First-principles data

r²SCAN+rVV10 predicts that the (311) surface of NdCu4Ag (No. 216) has an E_surf of 1.64 J m⁻².

r²SCAN predicts that the (112) surface of TiNi6Ge (P4/mmm) (no spin) has an E_vac − E_F of 4.95 eV.